Computed values

At the HSE06 level, a neutral N vacancy in CdAg₃RbC₆N₆ (P312, no. 149) (34 atoms per supercell) (remark: doubtful) shows a calculated widest DOS gap near the Fermi level EF of 1.714 eV.

At the HSE06 level, Cd on the Cu site in CuAgO₂ (P6₃/mmc, no. 194) (substituted fraction x = 1/8) shows a density of states N(E) averaged over approximately EF ± 0.4 eV of 0.065 states/eV per atom, a spin polarization near the Fermi level of -61.30 %, a cell spin magnetic moment of 15 Bohr magnetons and a largest single-site spin moment (m_max) of 1.057 Bohr magnetons.

At the optB86b-vdW level, a (101̄0) thin film of Sn₂Ir₂Mg (around 12 Å in thickness, indices relative to the ordered structure's axes, outermost Ir exchanged for Pt) shows a density of states N(E) averaged over approximately EF ± 0.2 eV of 0.417 states/eV per atom.

At the TM level, the Ni₃Cs₂Te₄(110) surface (Fmmm, no. 69) (slab thickness = 11.4 Å) shows a calculated bandgap of 0.00 eV.

At the r2SCAN+rVV10 level, W₂O₃I₂Br₂ (P1, no. 1) shows a mean nearest-neighbour (NN) separation for bromine of 2.557 Å.

According to r2SCAN, neutral Au on the vanadium site in AuIrV₆ (Pm3̄, no. 200) (32-atom supercell, referenced to the pure elements) has a defect formation energy of 1.03 eV.

At the r2SCAN+rVV10 level, Ni₂CoFe₂ (R3̄m, no. 166) (remark: doubtful: it includes the strain energy of another functional's geometry) shows a ΔEf of 0.00 eV/atom.

According to PET-OMat-S (machine-learned potential), Cd on the Sb site in Bi₂Zr₄Sb (I4̄2d, no. 122) (substituted fraction x = 1/4) has an energy of substitution of 1.74 eV.

At the MACE-MPA-0 (machine-learned potential) level, ZrNiGeAs (P4/nmm, no. 129) shows a bulk modulus K of 138 GPa.

According to PBEsol, NaAlPb2O6 (R3) has an electron effective mass of 0.27 m₀.

At the PET-OMAD-S (machine-learned potential) level, a neutral Te-on-Se antisite (site 5 of 5) in Cd4Hg2Se5Te (Cm) (36-atom cell, from the pure elements) shows a defect formation energy of 0.37 eV.

At the r2SCAN level, CuAgLiPS₄ (Aem2, no. 39) shows an enthalpy of mixing ΔH_mix from the Aem2 end members Ag₂CuPS₄ and Li₂CuPS₄ of 4.165 meV/atom.

At the PBEsol level, neutral interstitial W in WSi₄C₅ (R3m, no. 160) (40 atoms per supercell) shows a density of states N(E) averaged over approximately EF ± 0.4 eV of 0.168 states/eV per atom.

At the SG4 level, In2BiTe (Cmcm) (remark: doubtful: it includes the strain energy of another functional's geometry) shows a ΔEf of -0.04 eV/atom.

According to PET-OMAD-S (machine-learned potential), LaAgSi (Cmcm) has an isotropic shear modulus μ (Hill approximation) of 42.75 GPa, an E_VRH of 108.4 GPa, a ν (Hill average) of 0.268, a polycrystalline longitudinal sound velocity of 4.454 km s⁻¹, a polycrystalline transverse sound velocity of 2.508 km s⁻¹ and a Debye temperature derived from elastic moduli of 294.8 K.

According to SevenNet-l3i5 (machine-learned potential), a neutral Ba vacancy in Ba2Pd3AgIn4 (C222) (30-atom cell, from the pure elements) (remark: doubtful: it relaxed to a cell whose proportions differ from the given one's by over 8%) has a defect formation energy of 2.41 eV.